DFT results

Be3ZnS2Se2 (P3m1) by GGA-PBEsol => electron effective mass m* 0.49 m_0
InPO4 (P3_121) by GGA-PBEsol => electron effective mass m* 0.48 m_0
PtZnO2 (P4/nmm), -1.5% biaxial strain in the (001) plane by SCAN (remark: doubtful) => electron effective mass m* 0.27 m_0
rhombohedral LaFeO3, at 4 GPa by GGA-PBEsol => electron effective mass m* 1.18 m_0